First-principles data

the (100) Al3Ru4Mo surface [I4/mmm, tetragonal] (8.5 Å slab) was studied in HSE, where its average DOS within approximately ±0.2 eV of the Fermi level equals 0.464 states/eV per atom.

Within HSE, the (110) OsSc4Cl4 surface [C2/c, monoclinic] (15.9 Å slab) is found to have a calculated energy gap of 1.46 eV.

Within PET-MAD-S 1.6 (machine-learned potential), ordered In0.4Al0.6As [Cm, monoclinic] is found to have a lowest zone-center optical phonon frequency (negative if imaginary) of 54.25 cm^-1.

the (11-20) VS surface [P-6m2, hexagonal] (6.2 Å slab) was studied in r²SCAN (remark: doubtful), where its work function φ equals 3.94 eV.

Within vdW-DF-C09, the (100) surface of MgPd5Zn2 [I4/mmm] (8.2 Å film) is found to have a calculated energy gap of 0.00 eV.

A neutral I interstitial in TiBr2I [Amm2] (32-atom cell) was studied in rVV10, where its average DOS within approximately ±0.4 eV of the Fermi level equals 0.698 states/eV per atom.

Within GGA-PBEsol, Ga_Sn in CaLa2CSn [P2/m, monoclinic] (on 1 of 6 sublattice sites) is found to have a substitution energy E_sub of 1.46 eV.

CrW4Ta3 [P4/mmm, tetragonal] was studied in r2SCAN-L, where its calculated energy gap equals 0.00 eV.

the (10-10) Sc2MgB6 surface [P6/mmm, hexagonal] (4.7 Å slab) was studied in mBEEF (remark: doubtful: it includes the strain energy of another functional's geometry), where its E_surf equals 3.01 J/m².

Within DFT-LDA, delafossite CoPdO2 is found to have an average DOS within approximately ±0.4 eV of the Fermi level of 0.388 states/eV per atom.

Within HSE12s, C substituting for O (site 6 of 7) in BaMn3O6 [C2/m] (1 in 24) (remark: not the ground state; doubtful: the cell isn't fully relaxed) is found to have an average DOS within approximately ±0.4 eV of the Fermi level of 0.002 states/eV per atom, a total magnetic moment per cell of 42 Bohr magnetons and a largest single-site spin moment (m_max) of 3.535 Bohr magnetons.

Within HSE, Ba2SbH [P4/nmm] is found to have an atomic volume of 32.0 Å3/atom.

SnInPd3 [C2/m, monoclinic] was studied in GGA-PBEsol, where its atomic volume equals 16.8 Å3/atom.

Within GGA-PBEsol, the (010) MnKF4 surface [P21/c, monoclinic] (7.7 Å slab) is found to have an E_surf of 0.26 J/m².

SnPd2Sr5 [Fmmm, orthorhombic] was studied in HSE, where its average DOS within approximately ±0.4 eV of the Fermi level equals 0.490 states/eV per atom.

Within r²SCAN, the (11-20) surface of AgZn2Ga [R3m] (4.4 Å film) (remark: doubtful: it includes the strain energy of another functional's geometry) is found to have an E_surf of 0.80 J/m².

Se substituting for S (4-fold site) in V4AlS8 [F-43m] (1 in 16) was studied in GGA-PBEsol, where its average DOS within approximately ±0.4 eV of the Fermi level equals 0.572 states/eV per atom, its spin polarisation near the Fermi level equals 7.34 %, its total magnetic moment per cell equals 1.78 Bohr magnetons and its largest single-site spin moment (m_max) equals 0.612 Bohr magnetons.

Within GGA-PBEsol, a neutral Au-on-Ti antisite in TiNbAu [P4/nmm] (24-atom cell) is found to have an average DOS within approximately ±0.4 eV of the Fermi level of 0.847 states/eV per atom.

Cu2AgAsS4 [Pmn21, orthorhombic] was studied in GGA-PBEsol (remark: doubtful: two programs disagree under PBEsol), where its median optical transition energy equals 2.671 eV.

Within GGA-PBEsol, Si substituting for Ge in Ni5Ge3 [P63/mcm] (1 in 12) is found to have a substitution energy E_sub of -0.75 eV.

In_Zn (site 1 of 2) in ordered Mg0.25Cd0.25Zn0.5Se [P3m1, trigonal] (on 1 of 8 sublattice sites) was studied in TASK (remark: doubtful: the moment doesn't fit the electron count, so bands are partly filled on this k-mesh), where its total magnetic moment per cell equals 0.778 Bohr magnetons and its largest single-site spin moment (m_max) equals 0.229 Bohr magnetons.

Al7TiO12 [P1, triclinic] was studied in r²SCAN, where its formation energy per atom equals -3.23 eV per atom.

the (110) Pb4GeTe5 surface [I4, tetragonal] (7.1 Å slab) was studied in GGA-PBEsol, where its electron affinity equals 3.53 eV.

Within HLE17, Rb8SeSTe2 [P2/m] is found to have a me* of 0.40 m0.